Q: What does DFT (LDA) give for W4NbMoGe4Si8 in Amm2 (remark: doubtful: it includes the strain energy of another functional's geometry)?
A: The W2MoGe2Si4–W2NbGe2Si4 mixing energy (Fmm2 endmembers as reference) is 1.053 meV/atom.